Calculated properties

Crystal & Symmetry & System & Theory & net spin magnetic moment per cell [μB] & Maximum atom-resolved spin moment [μB] \\
\hline
BaTiO3 & Pmm2 & N substituting for O (site 2 of 3), under +0.8% of biaxial strain in the (100) plane, 1 in 24 & LDA+U & 1 & 0.672 \\